CaCu2SiS4 in I-42m (-0.8% uniaxial strain along [100]) was studied in GGA-PBEsol, where its energy difference ΔE with respect to the unstrained lattice equals 0.162 meV per atom and its σ_uniaxial (tensile > 0) equals -0.334 GPa. hexagonal diamond elemental silicon (+1.5% shear strain between [1-100] and [0001]) was studied in GGA-PBEsol, where its energy difference ΔE with respect to the unstrained lattice equals 0.658 meV per atom and its shear stress τ equals 0.705 GPa. Within r²SCAN, indium(II) sulfide in Pnnm (-2.4% biaxial strain in the (100) plane) is found to have an energy difference ΔE with respect to the unstrained lattice of 5.882 meV per atom and an average in-plane stress (tensile positive) of -1.627 GPa. Within PET-OMAD-S+D3(BJ) (machine-learned potential), zinc carbodiimide in I-42d (-1% uniaxial strain along [110]) is found to have an energy difference ΔE with respect to the unstrained lattice of 0.201 meV per atom and a σ_uniaxial (tensile > 0) of -0.499 GPa. orthorhombic NiGe in Pnma (+1.6% biaxial strain in the (010) plane) was studied in MACE-MPA-0 (machine-learned potential), where its energy difference ΔE with respect to the unstrained lattice equals 2.458 meV per atom and its average in-plane stress (tensile positive) equals 1.804 GPa. Within r²SCAN, tetragonal tungstia in P4/ncc (+3% uniaxial strain along [110], other dimensions held) is found to have an energy difference ΔE with respect to the unstrained lattice of 13.68 meV per atom and a σ_uniaxial (tensile > 0) of 10.57 GPa. Within PET-OMat-S (machine-learned potential), Zn5S3Te2 in C2 (-1.5% uniaxial strain along [010]) is found to have an energy difference ΔE with respect to the unstrained lattice of 0.759 meV per atom and a σ_uniaxial (tensile > 0) of -0.691 GPa. Within PET-OMat-S (machine-learned potential), In3Se2S2 in C2/m (-4.5% biaxial strain in the (001) plane) is found to have an energy difference ΔE with respect to the unstrained lattice of 29.07 meV per atom and an average in-plane stress (tensile positive) of -4.454 GPa. ZnN6 in P21/c (+1.5% biaxial strain in the (100) plane, other dimensions held) was studied in rVV10, where its energy difference ΔE with respect to the unstrained lattice equals 0.960 meV per atom and its average in-plane stress (tensile positive) equals 0.691 GPa. Hf2WPd in P4/mmm (+4.5% uniaxial strain along [110]) was studied in PET-OMat-S (machine-learned potential), where its energy difference ΔE with respect to the unstrained lattice equals 18.01 meV per atom and its σ_uniaxial (tensile > 0) equals 7.080 GPa. Within DFT-LDA, cubic TiS2 in Fd-3m (-1.5% biaxial strain in the (110) plane) is found to have an energy difference ΔE with respect to the unstrained lattice of 3.390 meV per atom and an average in-plane stress (tensile positive) of -1.944 GPa. Rb2Cu2HfS4 in C222 (+1.5% uniaxial strain along [001]) was studied in r²SCAN, where its energy difference ΔE with respect to the unstrained lattice equals 1.146 meV per atom and its σ_uniaxial (tensile > 0) equals 1.003 GPa. Within PBEsol+D3, HgZn3Se2Te2 in R3m (+2% uniaxial strain along [1-100], other dimensions held) is found to have an energy difference ΔE with respect to the unstrained lattice of 2.555 meV per atom and a σ_uniaxial (tensile > 0) of 1.527 GPa. dicobalt silicide in Fm-3m (-1% biaxial strain in the (001) plane) was studied in HSE (remark: doubtful), where its energy difference ΔE with respect to the unstrained lattice equals -292.0 meV per atom and its average in-plane stress (tensile positive) equals 4.986 GPa. Within SCAN+rVV10, AgHSe in Aem2 (+1% biaxial strain in the (100) plane) is found to have an energy difference ΔE with respect to the unstrained lattice of 0.217 meV per atom and an average in-plane stress (tensile positive) of 0.232 GPa. Within GGA-PBEsol, LaPtSbO6 in P312 (-1.6% biaxial strain in the (0001) plane) is found to have an energy difference ΔE with respect to the unstrained lattice of 5.460 meV per atom and an average in-plane stress (tensile positive) of -3.964 GPa.